DFT results

* Na$_2$SnSiO$_4$(CO$_3$) (P2$_1$/m): r2SCAN m*$_{DOS}$ (electrons) 0.61 m_0, 300 K effective density of conduction-band states N$_C$ 1.2e+19 cm⁻³, energy offset of the second conduction band from the first 1.13 eV, effective mass of a hole (m*$_h$) 44 m_0, valence-band density-of-states effective mass 23 m_0, valence-band effective DOS at 300 K 2.7e+21 cm⁻³
* TiTa3B8 (P6/mmm): r2SCAN interband ε$_2$ at 0.5 eV 93, interband ε$_2$ at 0.75 eV 41, interband ε$_2$ at 1 eV 30, interband ε$_2$ at 1.25 eV 24, interband ε$_2$ at 1.5 eV 19, interband ε$_2$ at 2 eV 18